Simulation summary

r²SCAN predicts that tetragonal ZnV2TeO8 (P-4, no. 81) has a net magnetic moment of 0.00 μB per atom.
r2SCAN+rVV10 predicts that tetragonal Ca3In2N3 (I4/mmm, no. 139) (remark: the magnetic order is undecided) has a net magnetic moment of 0.07 μB per atom.
r²SCAN predicts that tetragonal Cu2As (P4/nmm, no. 129) has a net magnetic moment of 0.00 μB per atom.
r²SCAN predicts that trigonal Li2MgAu3 (P-3m1, no. 164) has a net magnetic moment of 0.00 μB per atom.
DFT-LDA predicts that SrMgSi (P63/mmc) has a net magnetic moment of 0.00 μB per atom.
r2SCAN+rVV10 predicts that rhombohedral AuCrTeSe (R3m, no. 160) has a net magnetic moment of 0.00 μB per atom.
r²SCAN gives tetragonal Li2Se (P4/nmm, no. 129) a net magnetic moment of 0.00 μB per atom.
r²SCAN gives orthorhombic TaSi (Cmcm, no. 63) a net magnetic moment of 0.00 μB per atom.